[DFT-PBEsol] Ba2SnGeO6 [P4/mmm]: frequency of the lowest Γ-point optical mode (negative values denote imaginary frequencies) = 33.70 cm-1